tetragonal Pd2AgGa (space group P4/mmm) by vdW-DF3-opt2 → average DOS within approximately ±0.4 eV of the Fermi level 0.300 states/eV per atom